Relaxed structures from a DFT study of Te on Sb's site at the Sb core of the 90° Shockley partial in GaSb (F-43m)

They can include metastable forms and reference structures, such as a clean host or a free molecule. Learned potentials proposed many of the starting structures, and made any amorphous part.

The defect in the dipole's cell (Ga288Sb287Te), relaxed in r2SCAN:
576
Lattice="21.2393 -21.3152 0.0118 23.7565 21.3152 -0.032 0 0 17.3492" pbc="T T T"
Sb 22.118 -18.211 0.027
Ga 24.594 -17.316 0.021
Sb 24.48 -14.66 0.013
Sb 16.97 -14.645 0.023
Ga 19.477 -13.754 0.022
Ga 26.946 -13.732 0.003
Sb 11.882 -11.108 0.026
Sb 19.44 -11.09 0.013
Ga 21.948 -10.208 0.006
Sb 21.978 -7.546 0.004
Ga 31.869 -6.773 0.004
Ga 24.485 -6.657 -0.005
Ga 9.306 -6.626 0.021
Ga 16.979 -6.647 0.001
Sb 31.896 -4.148 -0.01
Sb 9.216 -3.959 0.024
Sb 24.605 -3.995 -0.008
Sb 39.171 -4.037 0.041
Ga 4.152 -3.106 0.026
Ga 19.651 -3.106 -0.004
Sb 20.007 -0.457 -0.005
Sb 41.293 -0.462 0.027
Ga 1.24 0.446 0.049
Sb 38.348 3.048 0.023
Sb 22.856 3.107 -0.01
Sb 15.521 3.236 -0.003
Ga 33.079 3.869 0.045
Ga 25.384 4.008 -0.014
Ga 40.838 4.007 0.011
Ga 17.997 4.062 -0.005
Sb 33.107 6.573 0.011
Sb 18.067 6.696 -0.001
Sb 25.504 6.666 -0.008
Ga 28.029 7.54 -0.004
Ga 35.634 7.508 0.005
Ga 20.552 7.574 -0.009
Sb 20.573 10.222 -0.001
Sb 28.067 10.206 -0.002
Ga 15.604 11.067 0.014
Ga 23.062 11.113 -0.008
Ga 30.586 11.087 0.011
Sb 23.022 13.769 -0.005
Sb 30.559 13.76 -0.001
Ga 18.032 14.631 0.008
Ga 25.517 14.655 -0.007
Sb 25.411 17.313 -0.007
Ga 20.385 18.199 0.006
Ga 34.374 -3.333 0.1
Te 34.052 -0.694 0.082
Sb 3.781 -0.449 0.108
Ga 8.602 0.43 0.085
Sb 15.57 13.707 0.05
Ga 38.747 0.383 0.159
Ga 14.948 0.676 0.335
Ga 12.66 0.664 1.34
Sb 13.227 -3.863 2.006
Sb 11.879 3.155 2.025
Sb 30.629 -11.095 2.138
Ga 13.172 -6.553 2.098
Sb 28.29 -4.023 2.149
Ga 15.854 -3.046 2.141
Sb 31.07 -0.504 2.125
Sb 23.717 -0.442 2.147
Ga 26.268 0.457 2.088
Sb 26.638 3.103 2.144
Ga 29.214 3.955 2.148
Ga 7.035 4.054 2.126
Ga 14.291 4.149 2.13
Ga 9.419 7.592 2.097
Sb 18.387 -18.2 2.2
Ga 20.873 -17.299 2.196
Sb 20.749 -14.644 2.186
Sb 28.19 -14.622 2.154
Ga 15.66 -13.797 2.193
Ga 23.241 -13.759 2.178
Sb 15.651 -11.108 2.177
Sb 23.195 -11.102 2.172
Ga 33.132 -10.278 2.154
Ga 10.624 -10.171 2.196
Ga 18.173 -10.208 2.184
Ga 25.683 -10.207 2.17
Sb 33.116 -7.654 2.152
Sb 25.704 -7.554 2.165
Sb 10.635 -7.471 2.184
Sb 18.208 -7.534 2.187
Ga 20.735 -6.657 2.175
Ga 28.197 -6.678 2.153
Ga 35.569 -6.718 2.229
Sb 5.459 -3.972 2.203
Sb 20.861 -3.992 2.179
Ga 30.786 -3.164 2.159
Ga 23.388 -3.093 2.159
Ga 7.967 -3.025 2.236
Ga 38.01 -3.021 2.207
Sb 37.338 -0.471 2.228
Sb 16.408 -0.429 2.24
Ga 18.898 0.451 2.194
Ga 42.527 0.46 2.167
Sb 34.344 2.971 2.242
Sb 4.597 3.099 2.179
Sb 19.15 3.108 2.165
Ga 36.992 3.851 2.196
Ga 21.646 4.006 2.161
Sb 29.3 6.632 2.155
Sb 36.892 6.56 2.172
Sb 21.764 6.663 2.161
Sb 14.353 6.76 2.163
Ga 31.85 7.483 2.192
Ga 16.847 7.573 2.166
Ga 24.264 7.563 2.159
Sb 16.851 10.207 2.176
Sb 24.306 10.223 2.163
Sb 31.873 10.184 2.175
Ga 19.328 11.103 2.166
Ga 26.812 11.113 2.163
Sb 19.285 13.75 2.169
Sb 26.789 13.778 2.165
Ga 21.764 14.645 2.165
Ga 29.299 14.677 2.17
Sb 21.651 17.296 2.163
Ga 24.123 18.194 2.159
Sb 23.791 20.853 2.17
Sb 35.588 -4.076 2.297
Ga 5.087 0.455 2.26
Sb 7.677 -0.361 2.42
Ga 33.591 0.408 2.513
Sb 12.668 -0.379 3.872
Ga 12.076 -2.976 4.228
Ga 29.857 0.43 4.249
Ga 38.834 0.406 4.182
Ga 10.676 4.106 4.225
Sb 24.48 -14.657 4.348
Ga 26.958 -13.768 4.337
Sb 19.447 -11.096 4.346
Sb 26.905 -11.122 4.332
Ga 29.387 -10.252 4.313
Ga 14.392 -10.164 4.335
Ga 21.953 -10.213 4.341
Sb 21.983 -7.554 4.337
Sb 29.378 -7.62 4.318
Sb 14.408 -7.468 4.306
Ga 31.879 -6.846 4.317
Ga 24.484 -6.657 4.331
Sb 31.882 -4.231 4.305
Sb 24.601 -4.001 4.325
Sb 39.21 -4.037 4.342
Ga 19.614 -3.084 4.343
Ga 27.106 -3.112 4.315
Sb 27.368 -0.458 4.3
Sb 41.361 -0.456 4.34
Ga 1.253 0.456 4.349
Ga 22.524 0.458 4.35
Sb 30.441 3.044 4.341
Sb 15.439 3.104 4.274
Sb 22.867 3.109 4.326
Sb 8.207 3.225 4.329
Ga 17.924 3.991 4.327
Ga 25.396 4.007 4.313
Ga 40.851 4.01 4.33
Sb 18.037 6.646 4.332
Sb 10.658 6.736 4.25
Sb 25.517 6.672 4.321
Ga 20.526 7.542 4.327
Ga 35.633 7.498 4.341
Ga 13.132 7.603 4.331
Ga 28.043 7.558 4.317
Sb 13.122 10.226 4.332
Sb 20.559 10.196 4.329
Sb 28.091 10.232 4.325
Ga 15.614 11.071 4.343
Ga 23.048 11.097 4.332
Ga 30.616 11.135 4.332
Sb 23.011 13.753 4.333
Sb 30.623 13.826 4.33
Ga 18.05 14.634 4.339
Ga 25.504 14.642 4.332
Sb 25.389 17.299 4.331
Ga 20.421 18.201 4.339
Sb 22.127 -18.205 4.365
Ga 24.604 -17.307 4.36
Sb 16.981 -14.647 4.354
Ga 19.486 -13.756 4.352
Sb 11.881 -11.115 4.359
Ga 16.953 -6.609 4.353
Ga 9.389 -6.505 4.361
Sb 17.042 -3.935 4.361
Sb 9.413 -3.793 4.365
Ga 4.12 -3.12 4.361
Sb 3.764 -0.459 4.364
Sb 19.978 -0.435 4.417
Ga 15.153 0.431 4.389
Sb 38.363 3.056 4.354
Ga 33.082 3.844 4.422
Sb 33.103 6.556 4.384
Sb 15.589 13.704 4.358
Ga 34.299 -3.291 4.48
Ga 8.79 0.658 4.691
Sb 33.869 -0.701 4.995
Ga 11.072 0.649 5.697
Sb 31.201 -0.664 6.236
Sb 37.768 -0.471 6.432
Sb 11.824 3.139 6.373
Ga 9.43 7.577 6.439
Sb 18.375 -18.202 6.539
Ga 20.867 -17.305 6.536
Sb 20.744 -14.647 6.526
Sb 28.188 -14.613 6.522
Ga 23.238 -13.765 6.52
Ga 15.707 -13.745 6.518
Sb 15.674 -11.074 6.5
Sb 23.19 -11.107 6.513
Sb 30.632 -11.101 6.479
Ga 10.624 -10.174 6.525
Ga 18.193 -10.197 6.512
Ga 25.68 -10.216 6.499
Ga 33.12 -10.245 6.51
Sb 25.697 -7.565 6.499
Sb 33.115 -7.619 6.512
Sb 10.633 -7.476 6.527
Sb 18.225 -7.533 6.504
Ga 20.747 -6.656 6.504
Ga 28.192 -6.704 6.489
Ga 13.167 -6.556 6.495
Sb 28.262 -4.06 6.487
Sb 5.432 -4.006 6.519
Sb 20.871 -3.997 6.498
Sb 13.215 -3.863 6.483
Ga 30.755 -3.257 6.453
Ga 7.928 -3.052 6.514
Ga 23.396 -3.098 6.494
Ga 37.985 -3.139 6.505
Sb 23.732 -0.449 6.506
Ga 26.236 0.48 6.48
Ga 42.571 0.465 6.493
Sb 4.596 3.114 6.52
Sb 19.125 3.097 6.501
Sb 26.619 3.121 6.49
Ga 14.309 4.007 6.46
Ga 21.636 3.993 6.49
Ga 29.176 4.001 6.477
Ga 37.066 3.98 6.523
Ga 7.045 4.067 6.525
Sb 36.957 6.65 6.508
Sb 14.333 6.657 6.478
Sb 21.758 6.656 6.496
Sb 29.283 6.665 6.494
Ga 16.816 7.541 6.496
Ga 24.263 7.549 6.491
Ga 31.827 7.525 6.518
Sb 16.839 10.185 6.508
Sb 24.302 10.209 6.497
Sb 31.864 10.211 6.506
Ga 19.324 11.076 6.497
Ga 26.809 11.094 6.496
Sb 19.293 13.722 6.493
Sb 26.778 13.757 6.498
Ga 21.767 14.642 6.505
Ga 29.285 14.648 6.494
Sb 21.667 17.297 6.506
Ga 24.139 18.202 6.508
Sb 23.855 20.87 6.516
Ga 35.603 -6.785 6.552
Sb 35.585 -4.157 6.595
Ga 15.807 -3.006 6.553
Sb 7.34 -0.435 6.62
Ga 4.861 0.452 6.571
Ga 18.669 0.456 6.577
Sb 34.543 3.046 6.605
Sb 16.069 -0.346 6.736
Ga 35.319 0.481 6.87
Sb 11.068 -0.413 8.208
Ga 30.116 0.445 8.494
Ga 29.412 -10.208 8.648
Sb 14.442 -7.517 8.643
Ga 27.117 -3.096 8.649
Ga 11.714 -3.007 8.556
Sb 27.532 -0.454 8.572
Ga 38.909 0.421 8.61
Sb 30.476 3.086 8.615
Ga 10.69 4.086 8.559
Sb 10.648 6.713 8.606
Ga 13.133 7.557 8.642
Sb 13.125 10.184 8.647
Sb 22.128 -18.207 8.708
Ga 24.602 -17.308 8.7
Sb 24.49 -14.651 8.689
Sb 16.974 -14.64 8.695
Ga 19.483 -13.751 8.695
Ga 26.956 -13.717 8.678
Sb 11.882 -11.101 8.698
Sb 19.442 -11.087 8.687
Sb 26.919 -11.075 8.671
Ga 14.404 -10.196 8.672
Ga 21.95 -10.205 8.681
Sb 29.426 -7.563 8.658
Sb 21.98 -7.544 8.678
Ga 24.487 -6.654 8.669
Ga 31.92 -6.702 8.673
Ga 9.305 -6.624 8.696
Ga 16.978 -6.645 8.676
Sb 31.969 -4.053 8.664
Sb 39.21 -4.089 8.657
Sb 9.214 -3.958 8.7
Sb 17.1 -3.983 8.668
Sb 24.606 -3.993 8.666
Ga 4.156 -3.109 8.707
Ga 19.648 -3.104 8.671
Sb 20.003 -0.455 8.672
Sb 41.403 -0.464 8.668
Ga 22.515 0.463 8.654
Sb 8.27 3.107 8.664
Sb 22.854 3.11 8.665
Sb 38.358 3.055 8.693
Sb 15.52 3.234 8.671
Ga 33.083 3.905 8.704
Ga 25.382 4.011 8.659
Ga 40.852 4.015 8.683
Ga 17.996 4.065 8.667
Sb 33.102 6.598 8.679
Sb 18.066 6.7 8.668
Sb 25.502 6.669 8.666
Ga 28.027 7.543 8.669
Ga 35.633 7.517 8.67
Ga 20.551 7.575 8.666
Sb 20.572 10.222 8.672
Sb 28.065 10.208 8.672
Ga 15.611 11.05 8.683
Ga 23.063 11.109 8.668
Ga 30.585 11.087 8.68
Sb 15.586 13.684 8.714
Sb 23.025 13.764 8.673
Sb 30.558 13.76 8.672
Ga 18.057 14.587 8.661
Ga 25.519 14.652 8.672
Sb 25.416 17.31 8.675
Ga 20.41 18.185 8.672
Ga 34.473 -3.263 8.807
Sb 3.798 -0.45 8.799
Ga 8.598 0.429 8.762
Ga 1.267 0.452 8.751
Ga 14.947 0.675 9.01
Sb 35.012 -0.686 9.289
Ga 12.659 0.662 10.015
Sb 37.604 -0.649 10.647
Sb 13.227 -3.862 10.681
Sb 31.072 -0.494 10.742
Sb 11.879 3.153 10.699
Sb 28.189 -14.623 10.829
Sb 23.198 -11.1 10.845
Sb 30.625 -11.1 10.813
Ga 33.125 -10.288 10.823
Ga 25.687 -10.203 10.843
Sb 33.111 -7.664 10.823
Sb 25.71 -7.55 10.836
Ga 20.734 -6.657 10.848
Ga 28.205 -6.671 10.822
Ga 13.172 -6.552 10.773
Sb 28.299 -4.015 10.818
Ga 38.007 -3.262 10.846
Ga 30.796 -3.154 10.831
Ga 23.387 -3.091 10.832
Ga 15.854 -3.045 10.816
Sb 23.724 -0.441 10.817
Ga 26.278 0.46 10.757
Sb 19.149 3.111 10.84
Sb 26.639 3.106 10.815
Ga 36.939 3.851 10.844
Ga 21.645 4.01 10.837
Ga 29.214 3.958 10.819
Ga 7.035 4.054 10.802
Ga 14.291 4.147 10.804
Sb 29.3 6.635 10.828
Sb 36.885 6.563 10.836
Sb 21.762 6.667 10.838
Sb 14.354 6.757 10.837
Ga 9.418 7.588 10.771
Ga 16.848 7.567 10.841
Ga 24.264 7.563 10.837
Sb 24.305 10.222 10.842
Sb 31.871 10.194 10.848
Ga 19.331 11.096 10.844
Ga 26.812 11.112 10.841
Sb 19.287 13.743 10.849
Sb 26.788 13.775 10.845
Ga 21.764 14.638 10.843
Ga 29.299 14.673 10.848
Sb 21.652 17.291 10.843
Ga 24.123 18.193 10.84
Sb 18.39 -18.196 10.875
Ga 20.879 -17.296 10.874
Sb 20.75 -14.642 10.861
Ga 15.656 -13.799 10.862
Ga 23.243 -13.756 10.853
Sb 15.649 -11.109 10.851
Ga 10.624 -10.168 10.87
Ga 18.172 -10.209 10.858
Sb 10.635 -7.469 10.859
Sb 18.208 -7.535 10.861
Ga 35.589 -6.825 10.921
Sb 5.46 -3.975 10.884
Sb 20.86 -3.992 10.852
Ga 7.967 -3.027 10.914
Sb 16.408 -0.428 10.915
Ga 5.091 0.455 10.95
Ga 18.897 0.454 10.871
Ga 42.518 0.467 10.857
Sb 34.285 3.01 10.926
Sb 4.599 3.099 10.858
Ga 31.845 7.497 10.865
Sb 16.854 10.199 10.852
Sb 23.783 20.853 10.86
Sb 35.569 -4.2 10.989
Sb 7.68 -0.363 11.102
Ga 33.527 0.444 11.138
Sb 12.669 -0.379 12.547
Ga 12.077 -2.976 12.904
Ga 29.887 0.423 12.907
Sb 15.44 3.104 12.95
Ga 10.677 4.103 12.899
Sb 10.656 6.732 12.924
Sb 22.127 -18.207 13.043
Ga 24.603 -17.308 13.037
Sb 16.967 -14.656 13.027
Sb 24.477 -14.658 13.023
Ga 19.477 -13.765 13.026
Ga 26.956 -13.77 13.013
Sb 11.882 -11.112 13.032
Sb 19.442 -11.102 13.02
Sb 26.902 -11.123 13.007
Ga 29.384 -10.254 12.987
Ga 14.392 -10.163 13.009
Ga 21.949 -10.217 13.014
Sb 21.982 -7.556 13.009
Sb 29.374 -7.622 12.991
Sb 14.409 -7.467 12.981
Ga 31.874 -6.85 12.989
Ga 24.483 -6.657 13.001
Ga 16.954 -6.608 13.027
Ga 9.39 -6.506 13.038
Sb 31.876 -4.235 12.977
Sb 24.602 -4 12.994
Sb 17.044 -3.935 13.036
Sb 9.415 -3.795 13.041
Ga 4.117 -3.12 13.039
Ga 19.616 -3.082 13.017
Ga 27.107 -3.107 12.984
Sb 3.75 -0.461 13.047
Sb 27.386 -0.454 12.965
Sb 41.227 -0.465 12.962
Ga 38.65 0.44 12.963
Ga 1.233 0.452 13.043
Ga 22.533 0.457 13.023
Sb 30.437 3.048 13.014
Sb 22.87 3.109 13
Sb 38.316 3.089 13.009
Sb 8.208 3.223 13.004
Ga 17.925 3.991 13.003
Ga 25.399 4.004 12.989
Ga 40.84 3.997 13
Sb 18.036 6.647 13.01
Sb 25.519 6.669 12.997
Ga 20.524 7.545 13.007
Ga 35.631 7.501 13.014
Ga 13.13 7.597 13.004
Ga 28.045 7.554 12.995
Sb 13.118 10.218 13.004
Sb 20.555 10.2 13.013
Sb 28.092 10.228 13.002
Ga 15.618 11.037 13.029
Ga 23.046 11.097 13.011
Ga 30.616 11.133 13.011
Sb 23.007 13.754 13.016
Sb 30.624 13.824 13.008
Ga 18.047 14.609 13.027
Ga 25.501 14.641 13.01
Sb 25.384 17.298 13.012
Ga 20.403 18.198 13.008
Sb 39.203 -4.06 13.052
Ga 34.292 -3.292 13.13
Sb 19.983 -0.434 13.09
Ga 15.153 0.432 13.065
Ga 33.057 3.889 13.108
Sb 33.094 6.585 13.064
Sb 15.596 13.662 13.063
Ga 8.795 0.657 13.369
Sb 33.803 -0.695 13.533
Ga 11.076 0.649 14.373
Sb 31.188 -0.672 14.923
Sb 11.826 3.14 15.049
Ga 30.746 -3.272 15.132
Ga 14.309 4.008 15.135
Ga 9.427 7.572 15.112
Sb 18.355 -18.208 15.211
Ga 20.853 -17.314 15.207
Sb 20.734 -14.655 15.201
Sb 28.186 -14.616 15.196
Ga 23.229 -13.771 15.194
Ga 15.703 -13.749 15.196
Sb 15.672 -11.077 15.174
Sb 23.184 -11.113 15.186
Sb 30.627 -11.108 15.153
Ga 33.116 -10.255 15.181
Ga 10.626 -10.177 15.202
Ga 18.192 -10.199 15.186
Ga 25.673 -10.221 15.172
Sb 25.689 -7.57 15.171
Sb 33.098 -7.632 15.186
Sb 10.635 -7.479 15.202
Sb 18.226 -7.535 15.178
Ga 35.583 -6.791 15.231
Ga 20.748 -6.657 15.177
Ga 28.182 -6.706 15.161
Ga 13.168 -6.557 15.17
Sb 28.25 -4.06 15.158
Sb 5.433 -4.007 15.194
Sb 20.874 -3.998 15.17
Sb 13.217 -3.863 15.158
Ga 37.954 -3.156 15.211
Ga 7.929 -3.053 15.188
Ga 23.4 -3.1 15.167
Ga 15.809 -3.006 15.228
Sb 23.744 -0.451 15.178
Sb 37.692 -0.495 15.227
Ga 42.439 0.446 15.173
Ga 4.863 0.45 15.242
Ga 26.253 0.472 15.156
Sb 4.597 3.112 15.194
Sb 19.126 3.097 15.176
Sb 26.622 3.116 15.167
Ga 21.638 3.992 15.165
Ga 29.178 3.992 15.159
Ga 37.044 3.982 15.216
Ga 7.045 4.065 15.199
Sb 14.332 6.658 15.154
Sb 21.759 6.654 15.172
Sb 29.286 6.658 15.173
Sb 36.95 6.65 15.183
Ga 16.817 7.536 15.179
Ga 24.264 7.547 15.166
Ga 31.826 7.528 15.208
Sb 16.84 10.179 15.2
Sb 24.302 10.208 15.173
Sb 31.864 10.212 15.188
Ga 19.319 11.085 15.183
Ga 26.81 11.092 15.171
Sb 19.281 13.736 15.196
Sb 26.778 13.755 15.173
Ga 29.285 14.646 15.17
Ga 21.755 14.652 15.182
Sb 21.645 17.31 15.187
Ga 24.121 18.207 15.18
Sb 23.769 20.867 15.178
Sb 35.552 -4.16 15.256
Sb 7.342 -0.437 15.294
Ga 18.673 0.455 15.251
Sb 34.522 3.05 15.264
Sb 16.071 -0.345 15.41
Ga 35.247 0.47 15.382
Sb 11.071 -0.413 16.883
Ga 11.716 -3.008 17.23
Ga 30.123 0.42 17.196
Ga 10.69 4.088 17.234
Sb 26.901 -11.094 17.346
Ga 14.403 -10.199 17.348
Ga 29.391 -10.238 17.322
Sb 29.383 -7.603 17.332
Sb 14.442 -7.519 17.317
Sb 17.102 -3.984 17.343
Ga 27.114 -3.097 17.328
Sb 27.53 -0.456 17.264
Ga 22.521 0.459 17.325
Sb 8.271 3.108 17.338
Sb 30.471 3.067 17.3
Sb 10.648 6.715 17.281
Ga 13.133 7.561 17.318
Sb 13.123 10.189 17.323
